Simulation summary

| compound | symmetry | case | functional | remark | result |
|---|---|---|---|---|---|
| Ta interstitial in a-Ru46W28N26 | - | largest interstitial voids as initial sites, relaxed, arithmetic mean over sites | RPBE on r2SCAN geometries | not checked against measurements; a learned potential made the glass; the glass settled further at some sites | solution energy (against bulk Ta) -0.66 eV |
| NbSi2 | P6_222 | Mg_Si center, chemical potentials bounded by the elemental phases or spontaneous vacancy formation, competing compounds not considered | RPBE on r2SCAN geometries | not checked against measurements | solution energy (Nb-rich, Mg from bulk Mg) 0.59 eV; solution energy (Si-rich, Mg from bulk Mg) 1.38 eV |
| TaSi2 | P6_222 | Re_i center | optB86b-vdW on r2SCAN geometries | not checked against measurements | solution energy (against bulk Re) 4.09 eV |
| Cr interstitial in a-Si3N4 | - | q = +2, midgap Fermi level, mean over the most stable site in each supercell | r2SCAN | not checked against measurements; a learned potential made the glass; the guest binds to a flaw of the glass in some cells; the glass settled further in some cells | solution energy (against bulk Cr) 1.06 eV; solution energy (against a free Cr atom) -2.43 eV |
| TiC | Fm-3m | P_i center, lowest-energy site, kick-out configuration with P on the C site, P coordinated by 1 C and 6 Ti, host C displaced from lattice sites, P referenced to P2 gas | r2SCAN+rVV10 on rescaled r2SCAN geometries | not checked against measurements; the lowest interstitial has a host atom off its site, which may take a high barrier to reach; in the undisturbed crystal it would dissolve less, bind to vacancies more strongly and perhaps move faster | solution energy (without zero-point energy) 3.12 eV; solution energy (with zero-point energy from r2SCAN) 3.18 eV |
| W | Pm-3n | P bound to a monovacancy, most stable inequivalent W site, P coordinated by 10 W, vacancy formation included, P from PH3 releasing H2 | RPBE on rescaled r2SCAN geometries | not checked against measurements | solution energy (without zero-point energy) 1.09 eV; solution energy (with zero-point energy from r2SCAN) 0.90 eV |
| Ti2CN | I4_1/amd | Zn_Ti center, ordered phase of the alloy | PBEsol on r2SCAN geometries | not checked against measurements | solution energy (against bulk Zn and bulk Ti) 4.92 eV |
| an extra Ir atom in organosilicate glass (SiCOH) with CH2 as a quarter of its bridges | - | charge +2, Fermi level at mid-gap, mean over cells' lowest sites | PBEsol on r2SCAN geometries | not checked against measurements; the glass is a bond-switching model; an electronic state is unsure | solution energy (against bulk Ir) 7.88 eV; solution energy (against a free Ir atom) -0.50 eV |
| NiSi2 | Fm-3m | Sc_Ni center | RPBE on r2SCAN geometries | not checked against measurements | solution energy (against bulk Sc and bulk Ni) 2.89 eV |
| Ta2N | P-31m | B bound to the Ta vacancy, B coordinated by 5 Ta and 2 N, vacancy formation energy included, B from B2H6 releasing H2, removed Ta referenced to elemental Ta | r2SCAN+rVV10 on rescaled r2SCAN geometries | not checked against measurements; a site further from the vacancy may bind it more | solution energy (without zero-point energy) 2.77 eV; solution energy (with zero-point energy from r2SCAN) 2.44 eV |
| AlIr | Pm-3m | Br bound to the Ir vacancy, Br with 8 Al and 5 Ir neighbors, including Ir vacancy formation, chemical potentials from gaseous Br2 for Br and the pure element for Ir | RPBE on rescaled r2SCAN geometries | not checked against measurements; the real crystal is probably full of vacancies, unlike this ideal one | solution energy (without zero-point energy) 5.86 eV; solution energy (with zero-point energy from r2SCAN) 5.88 eV |
| HfC | Fm-3m | Sc_Hf center, chemical potentials bounded by the elemental phases or spontaneous vacancy formation, competing compounds not considered | RPBE on r2SCAN geometries | not checked against measurements | solution energy (Hf-rich, Sc from bulk Sc) 0.20 eV; solution energy (C-rich, Sc from bulk Sc) -0.92 eV |
| V2N | P-31m | interstitial C, most stable site, C taken from CH4 with release of H2 | PBEsol on rescaled r2SCAN geometries | not checked against measurements; the lowest interstitial has a host atom off its site, which may take a high barrier to reach; in the undisturbed crystal it would dissolve less, bind to vacancies more strongly and perhaps move faster | solution energy (without zero-point energy) 1.20 eV; solution energy (with zero-point energy from r2SCAN) 0.67 eV |
| WSi2 | I4/mmm | P bound to the Si vacancy, P with 5 W and 9 Si neighbors, incl. vacancy formation, μ_P from PH3 with H2 released, μ_Si from pure Si | r2SCAN | not checked against measurements; vacancy energies converge slowly with the cell's size in this crystal | solution energy (without zero-point energy) 0.47 eV; solution energy (with zero-point energy) 0.29 eV |
| ZrN | Fm-3m | Cd on N's site, rich limits set by the pure elements or spontaneous vacancies, ignoring other compounds | PBEsol on r2SCAN geometries | not checked against measurements | solution energy (Zr-rich, Cd from bulk Cd) 6.12 eV; solution energy (N-rich, Cd from bulk Cd) 9.10 eV |
| TaN | P-62m | Si_i center | RPBE on r2SCAN geometries | not checked against measurements; may not be converged with the cell's size; it pushes an atom of N off its site | solution energy (against bulk Si) 6.16 eV |